Q: What does DD-RSH-CAM+SOC give for TiO₂ (Pmn2₁) (on the lattice of HfO2)?
A: The calculated smallest direct gap is 4.264 eV.
As measured, unstrained TiO2 (anatase, I41/amd) has a smallest direct gap of 3.5 eV.

Task: estimate the HSE06 hybrid DFT result for Mg₂CuGaS₄ (I-42m).
Answer: calculated smallest direct gap 2.990 eV

Task: estimate the HSE06 hybrid DFT result for Pb₂CdS₂Se (Cm) (+2% biaxial strain in the (001) plane).
Answer: calculated smallest direct gap 1.610 eV

Q: What does DFT (PBEsol) give for ZnHfO₃ (R-3)?
A: The calculated smallest direct gap is 4.150 eV.

Task: estimate the WC result for Si2S3O (C2) (+3% biaxial strain in the (010) plane).
Answer: calculated smallest direct gap 3.249 eV

Q: What does LAK give for B8 BaO?
A: The calculated smallest direct gap is 2.961 eV.
Measurements on BaO (NaCl type, Fm-3m) find a smallest direct gap of 3.98 eV (single crystal, 2 K, direct gap at X point).

Task: estimate the mBEEF result for ZnAl2O4 spinel (Fd-3m) (-2.25% uniaxial strain along [111], other dimensions held).
Answer: calculated smallest direct gap 4.937 eV

Q: What does DFT-LDA give for SrSnF₆ (P312) (+5.4% shear strain between [11-20] and [1-100])?
A: The calculated smallest direct gap is 5.474 eV.

Task: estimate the HSE06 hybrid DFT result for Pb₃SSe₂ (C2/m).
Answer: calculated smallest direct gap 0.825 eV

Q: What does PBE0 give for beta-Ga2O3 (C2/m)?
A: The calculated smallest direct gap is 4.822 eV.
When Ga2O3 (C2/m) is measured, the smallest direct gap is 4.9 eV (β, ARPES).

Q: What does HSE06 hybrid DFT give for BaSr₂CaSe₄ (Cmmm) (+1.5% biaxial strain in the (010) plane, other dimensions held)?
A: The calculated smallest direct gap is 2.978 eV.

Task: estimate the HSE12 result for RbSrIrH₆ (F-43m).
Answer: calculated smallest direct gap 4.898 eV

Q: What does evGW0@PBEsol give for RbSi (P-62m)?
A: The calculated smallest direct gap is 2.596 eV.

Q: What does r2SCAN meta-GGA give for In3AlAs2Sb2 (Cmm2)?
A: The calculated smallest direct gap is 0.288 eV.

Q: What does HSE06 hybrid DFT give for ordered Mg₀.₇₅Hg₀.₂₅Te (R3m)?
A: The calculated smallest direct gap is 1.461 eV.

Q: What does DD-PBE0 give for IrAlS (Pmn21)?
A: The calculated smallest direct gap is 1.244 eV.

Q: What does GW (G₀W₀@r2SCAN) give for MgCdO2 (I-42d) (at 12 GPa)?
A: The calculated smallest direct gap is 3.155 eV.

Task: estimate the evGW0@r2SCAN result for In₅Ga₂P₅As₂ (R3m) (at 3 GPa).
Answer: calculated smallest direct gap 1.202 eV

Task: estimate the HSE06 hybrid DFT result for Mg₃Zn₃S₂Se₄ (Cm).
Answer: calculated smallest direct gap 3.055 eV

Task: estimate the r2SCAN+SOC result for Zr₂CN₄ (P-3m1).
Answer: calculated smallest direct gap 2.604 eV

Q: What does DD-RSH-CAM give for HfZrTiS6 (Cm) (+2.4% uniaxial strain along [010], other dimensions held)?
A: The calculated smallest direct gap is 1.609 eV.

Task: estimate the MS0 result for CsRbCa₂As₂ (P4mm).
Answer: calculated smallest direct gap 2.139 eV

Q: What does HSE06 hybrid DFT give for GaAl4N2P3 (I-4m2)?
A: The calculated smallest direct gap is 0.626 eV.

Q: What does HSE06 hybrid DFT give for SrY₂F₈ (C2/m) (-0.5% uniaxial strain along [001])?
A: The calculated smallest direct gap is 9.468 eV.